Calculated properties

r2SCAN-D4/SMD//B3LYP-D4 with no outer waters run on the aqueous conversion of [Ti(C4H5O6)(OH)2(H2O)2]⁺ (distorted octahedral, singlet, ligand bound by 1 alcohol O and 1 alcohol OH, protonated at carboxyl O ×2 and coordinated alcohol O) to [Ti(C4H5O6)(OH)2(H2O)3]⁺ (octahedral, singlet, ligand bound by 1 carboxyl O, protonated at alcohol O ×2 and carboxyl O), balanced by liquid water; ligand, in any protonation state: L-tartrate (remark: not checked against measurements) finished: standard Gibbs energy change at 25 °C = 9.7 kJ mol⁻¹
DD-r2SCAN run on HfZrO4 [Pc, monoclinic], O-site F (F_O), on the O sublattice with 1 Hf and 2 Zr neighbours, average bond length 2.11 Å, total magnetization 1 μB for q = 0 and 0 μB for q = -1 (remark: a lower electronic state was found; such barriers missed their lab check, and real ones can be far lower) finished: classical thermal barrier for electron capture from the 1D configuration-coordinate model, starting charge state 0 = 0.09 eV, Eb (Marcus), electron capture, q = 0 = 0.08 eV
r2SCAN+rVV10 run on bare β-Si3N4(0001), surface N atom (bonded to Si, and to C of the adsorbate; 1.3 Å above the adsorbate-free surface's top heavy atom) beside reacted CF4 (split into CF2 (on N) and 2 × F (on Si)), coverage 0.67 per nm² (remark: the surface is metastable, as it has a lower form; other products may be lower) finished: N–Si bond length = 1.67 Å, N–C bond length to the adsorbate = 1.23 Å
LAK with a full core hole on r2SCAN geometries run on a-In-Zn-O (cation ratio In:Zn = 1:5), O atom (neighbours Zn at 1.96 Å (which has 4 O), Zn at 2.01 Å (4 O), Zn at 2.04 Å (4 O), In at 2.17 Å (3 O); 2.91 Å from the defect) at an O vacancy (charge 0; the missing O was bonded to 2 In and 2 Zn; nearest metals In at 1.7 Å, Zn at 1.9 Å, Zn at 2.1 Å, In at 2.9 Å and Zn at 3.2 Å), broadening = 1 eV, energy calibrated to expt. ZnO peak (remark: such values missed their lab check; a learned potential made the glass; it may ionize in a larger cell) finished: oxygen K-edge photoabsorption onset (defined by σ reaching 0.25 Mb) = 531.45 eV, O K-edge XAS centroid (528–548 eV) = 538.47 eV, position of the 1st of 3 absorption peaks at the O K edge = 534.6 eV, O K-edge NEXAFS peak energy (2nd peak out of 3) = 537.1 eV, O K-edge photoabsorption peak location (no. 3 of 3) = 546.7 eV
ωB97M-V//ωB97X-D3(BJ) run on reactant complex of the gas-phase protolysis Pt(CH3)(cod)(OH) + H2O → Pt(cod)(OH)2 + CH4, singlet; cod: 1,5-cyclooctadiene (remark: not checked against measurements) finished: enthalpy minus the summed enthalpies of the isolated reactants, all at 298 K = -39.9 kJ mol⁻¹
r2SCAN meta-GGA run on sapphire (Al2O3), C–Zr defect pair (C_Al–Zr_Al), in the q = +2 charge state finished: O Bader charge (mean of 3 atoms, 1.8 Å from defect centre) = -1.52 e, O Bader charge (mean of 3 atoms, 2.1 Å from defect centre) = -1.37 e, Al Bader charge (mean of 2 atoms, 3.2 Å from defect centre) = 2.51 e, O Bader charge (mean of 3 atoms, 3.3 Å from defect centre) = -1.58 e, Al Bader charge (mean of 3 atoms, 3.8 Å from defect centre) = 2.51 e, O Bader charge (mean of 3 atoms, 4.2 Å from defect centre) = -1.67 e
DD-PBE0 on HSE06 geometries run on zinc-blende SiGe [F-43m], Fe on Si's site, an ordered alloy, charge -2, spin 2, about Td symmetry, nucleus: Ge with 3 Si at 2.38 to 2.39 Å and 1 Fe at 2.43 Å, 2.43 Å from the atom with the most spin, mean of 4 alike (remark: the isotropic part lacks core polarization) finished: a_iso(⁷³Ge) = -6.45 MHz, b(⁷³Ge) (hyperfine tensor with A∥ = a + 2b) = -1.23 MHz
one-shot HSE06 on r2SCAN+rVV10 orbitals and geometries run on isolated slab with 6 metal-atom layers built from bulk P42/nmc ZrO2 in the (101) orientation, hkl for a 3.6 × 3.6 × 5.2 Å cell, adsorbate-free, 2 Zr → Dy substitution + 1 O vacancy per 45 Å² cell, Dy in cation layer 1 from the surface (remark: not checked against measurements) finished: solution energy per Dy, taking up bixbyite Dy2O3 and giving off monoclinic ZrO2 = -0.702 eV per Dy
HSE06 hybrid DFT run on ferroelectric LiNbO3 [R3c, rhombohedral], Li-site B (B_Li) (remark: the host's gap is unsure) finished: charge-state transition level (+/2+) under the CBM = 0.84 eV
r2SCAN meta-GGA run on Hf0.5Zr0.5O2:(Sc,W) in the polar Pca2₁ phase, on 12.5% and 6.25% of cation sites respectively, no applied stress, random alloy modelled by one Hf13Zr13Sc4W2O64 SQS, single-domain, axis convention: 1 the longest axis, 3 parallel to P on the fluorite-referenced branch (remark: not checked against measurements) finished: piezoelectric tensor element e33 = -1.71 C/m2, piezoelectric tensor element e31 = -2.70 C/m2, piezoelectric tensor element e32 = -1.91 C/m2, piezoelectric tensor element e15 = -0.49 C/m2, piezoelectric tensor element e24 = 0.55 C/m2
binary-encounter-Bethe (BEB) theory on G0W0 levels//ωB97X-D3(BJ) run on gaseous In(EtCp)Me2, name: (ethylcyclopentadienyl)dimethylindium (remark: not checked against measurements) finished: total electron-impact ionization cross section at 50 eV = 28.6 Å², total electron-impact ionization cross section at 70 eV = 29.9 Å², total electron-impact ionization cross section at 100 eV = 28.8 Å², total electron-impact ionization cross section at 200 eV = 22.7 Å², total electron-impact ionization cross section at 500 eV = 13.4 Å², total electron-impact ionization cross section at 1000 eV = 8.12 Å²
r2SCAN meta-GGA run on GaAlAs2 (P-4m2) with Mg on 12.5% of the Ga sites (1.4×10²¹ cm⁻³), ordered alloy, periodic array of neutral dopants, at the undoped r2SCAN lattice, no spin-orbit coupling (remark: the same calculation in HSE06 missed its lab check) finished: ΔEBM (pristine host, rigid-band model, equal hole density) = 0.392 eV, optical effective mass of the undoped host at the same hole concentration in the rigid-band approximation = 0.510 m_0, unscreened intraband plasma energy ħω_p of the dopant-free host with the Fermi level rigidly shifted to the same hole density = 1.92 eV
binary-encounter-Bethe (BEB) theory on G0W0 levels//ωB97X-D3(BJ) run on gaseous CHF=CH, name: 2-fluorovinyl radical (remark: not checked against measurements) finished: electron impact energy at maximum σ_ion = 88 eV
DFT (PBEsol) run on a single Sb adatom on Ru(10-10) finished: shortest interatomic distance to Ru at the equilibrium adsorption site (lowest in energy) = 2.68 Å, height h at the preferred adsorption site, above the top atom of the clean surface = 1.64 Å, Bader charge in the most favourable adsorption site = 0.19 e, magnitude of the adatom's Hirshfeld magnetic moment (spin only) at the lowest-energy site = 0.00 μB
r2SCAN ΔSCF on HSE06+D3(BJ) geometries run on a-HfO2-coated MoS2 monolayer, O atom (bonded to 3 Hf at 2.03 to 2.19 Å; 4.4 Å from the defect's centre; 6.6 Å into the amorphous HfO2 from the interface) at an O vacancy (charge +2; 5.1 Å into the amorphous HfO2 from the interface) in a stack (remark: atoms' shifts narrowly missed their lab check; one small model of the interface; includes a wider rearrangement of the stack) finished: O 1s core-level shift (CLS) referenced to the same atom in the defect-free cell = 0.90 eV
r2SCAN on HSE06 geometries run on monoclinic HfO2 [P21/c, monoclinic], W–Y defect pair (W_Hf–Y_Hf), charge 0, spin 1/2, about C1 symmetry, nucleus: O with 1 W at 1.93 Å and 2 Hf at 2.16 to 2.17 Å, 1.93 Å from the atom with the most spin (remark: in a test radical the isotropic part was over 25% off the all-electron value) finished: ¹⁷O isotropic hyperfine coupling constant = -0.01 MHz, uniaxial hyperfine constant b of the oxygen-17 nucleus (A∥ = a + 2b) = -5.34 MHz
rev-vdW-DF2//r2SCAN+rVV10 run on initially bare tetragonal SrTiO3(001), SrO-ended, after replacing 5.0 O per nm² by S, reaction O(surface) + 1/2 S2(g) → S(surface) + 1/2 O2(g), periodic surface cell, 1.21 nm² in area (remark: not checked against measurements) finished: ΔEr averaged over coverage from 0 to this value = 1.00 eV
RPBE on r2SCAN geometries run on W2C [P-31m], Ga on W's site (remark: not checked against measurements) finished: Ga impurity formation energy, referenced to bulk Ga and bulk W = 1.69 eV
CCSD(T)//ωB97X-D3(BJ) run on the gas-phase dissociative ionization e⁻ + YH(OEt)2 → Y(OEt)2⁺ + H + 2 e⁻ (remark: not checked against measurements) finished: thermochemical threshold Eth(0 K) = 8.35 eV
DFT (PBEsol) run on wurtzite Zn0.67Mg0.33O with S on 8.33% of the anion sites, stress-free, one quasi-random Zn32Mg16O44S4 cell (remark: not checked against measurements) finished: static dielectric constant perpendicular to c at fixed strain = 8.27, ε33^S (static) = 9.41
PBEsol on HSE06 geometries run on monoclinic ZrO2 [P21/c, monoclinic], Hf–Si defect pair (Hf_Zr–Si_Zr), charge -1, spin 1/2, about C1 symmetry, nucleus: Zr with 7 O at 2.03 to 2.31 Å, 2.93 Å from the atom with the most spin finished: e²qQ/h (⁹¹Zr) = -23.7 MHz, N↑ − N↓ in the atom's Voronoi cell = 0.004 electrons
HSE06 hybrid DFT run on oxygen vacancy near the interface of silicon (001) with Al2O3, interface 2 between the lower (001) face of Si and amorphous Al2O3, 5.3 Å into the Al2O3, 3 Al nearest neighbours (remark: one site in one model) finished: total spin magnetization in charge state +2 = 0.00 μB, minimum Al–Al distance across the vacancy (q = +2) = 3.42 Å
DD-PBE0 run on H_i defect in amorphous In-W-Zn oxide, cation ratio In:W:Zn = 3:1:2 (remark: a learned potential made the glass; not checked against measurements) finished: site-to-site spread (SD) of the lowest single-hop O–O proton transfer barrier, q = +1 = 0.29 eV, std. dev. over sites of the lowest single-hop barrier, H from metal to hydroxyl, charge -1 = 0.28 eV
G0W0@ωB97X-D3(BJ)//ωB97X-D3(BJ) run on gaseous 4-NCC6H4NH2, name: 4-aminobenzonitrile (remark: not checked against measurements) finished: EB of occupied level 15 (numbered from the HOMO, degenerate levels grouped) = 20.6 eV, EB of occupied level 16 (numbered from the HOMO, degenerate levels grouped) = 20.8 eV, EB of occupied level 17 (numbered from the HOMO, degenerate levels grouped) = 24.1 eV, EB of occupied level 18 (numbered from the HOMO, degenerate levels grouped) = 26.7 eV, EB of occupied level 19 (numbered from the HOMO, degenerate levels grouped) = 27.9 eV, EB of occupied level 20 (numbered from the HOMO, degenerate levels grouped) = 29.2 eV
HSE06 ΔSCF on r2SCAN geometries run on am-In2O3, In atom (with a share of the trapped electrons; neighbours O at 2.06, 2.13, 2.19 and 2.29 Å; nearest metal In at 2.93 Å; 2.93 Å from the defect) at interstitial H (charge -1; as a hydroxyl; nearest metals In at 2.4 Å, In at 2.6 Å, In at 2.6 Å, In at 2.9 Å and In at 2.9 Å) (remark: not checked against measurements; a learned potential made the glass; it may ionize in a larger cell; metals trap two of the electrons, and in HSE06 such forms are almost never as stable as charge +1; includes a lasting rearrangement of the glass; without the cell's charged background, about 0.2 eV higher per unit of positive charge) finished: In 3d core-level binding energy shift relative to the In average in the defect-free film = -0.31 eV
rev-vdW-DF2 run on SiBr2N(CH3)2* → SiBrN(CH3)2* + Br* on the Si-terminated Mo5Si3(110) surface (remark: not checked against measurements) finished: energy of reaction with all species adsorbed separately = -0.70 eV
rev-vdW-DF2 run on cyclo[CH(SiCl3)CHCHCHCH]* on Si/Ti-terminated Ti5Si3(0001) (remark: this method missed its lab check; the program warned about an electronic state) finished: binding energy to the surface (negative if bound) = -2.30 eV, formation energy relative to HCl(g), SiH4(g), CH4(g) and H2(g) = 1.14 eV
r2SCAN+rVV10 run on adatom–rest-atom Si(111)(2×2) dosed from the pristine state to 7.8 adsorbed HCl per nm², removal of one surface atom as SiCl2(g), periodic surface cell, 1.53 nm² in area (remark: not checked against measurements; a rebuilt layer, which a real surface needn't reach; an upper bound) finished: minimum removal energy over the sites sampled, any ligands coming from the surface = 1.74 eV
r2SCAN ΔSCF on HSE06 geometries run on amorphous HfO2/amorphous In3GaZn2O8 heterostructure, Hf atom (bonded to 7 O at 2.05 to 2.32 Å; bonded to the added O; 3.2 Å into the amorphous HfO2 from the interface) at interstitial O (charge 0; 2.8 Å into the amorphous HfO2 from the interface) in a stack (remark: atoms' shifts narrowly missed their lab check; one small model of the interface; includes a wider rearrangement of the stack; atoms move off their sites; the frozen core made Hf's shifts 21% too large in test molecules) finished: Hf 4f core-level shift (CLS) referenced to the same atom in the defect-free cell = -0.05 eV
r2SCAN ΔSCF on r2SCAN+rVV10 geometries run on (0001) face of wurtzite-structure ZnO after hydroxylation, carrying 5.6 OH bridges per nm², surface Zn atom (bonded to 3 O, and to O of the adsorbate; 1.3 Å below the adsorbate-free surface's top heavy atom) beside the adsorbed product of the step O-H* + Sn(OMe)4 → O-Sn(OMe)3* + MeOH, surface concentration Γ = 0.92 nm⁻² (remark: its lab check passed, but had no case like this; the slab has an unscreened polarization field; the slab's own field lowers the top's lines by roughly 0.2 eV against the substrate's; its calibration, in a metal, may not carry over; the product may have lower forms) finished: binding energy Eb of the zinc 2p3/2 level with respect to the vacuum level of the surface without adsorbates (calibrated to one measured line) = 1024.38 eV
r2SCAN meta-GGA run on cubic Co [Fm-3m, cubic], Mn_Co–F_Co pair (with F off-center), 108-site supercell, pair separation 4.25 Å, lattice-site separation 3.51 Å, no common host neighbors, F coordinated by 4 Co finished: relaxation volume change ΔV_rel on pairing = 0.3 Å3, max. displacement of a matrix atom = 0.07 Å, Bader charge on Mn = 0.47 e, closest Mn-Co contact = 2.52 Å, distance of the manganese atom from its nominal lattice position = 0.00 Å, Bader charge on F = -0.75 e
rev-vdW-DF2 + harmonic transition-state theory run on N migration toward the Si/Ti-terminated (210) face of TiSi from just beneath it, axes b < c < a, 1.0 N atoms/nm², from its most stable site 2.15 to 4.3 Å deep to that up to 2.15 Å deep (remark: not checked against measurements) finished: log₁₀[k(200 °C)/s⁻¹] = 4.1, log₁₀[k(300 °C)/s⁻¹] = 5.6, log₁₀[k(400 °C)/s⁻¹] = 6.6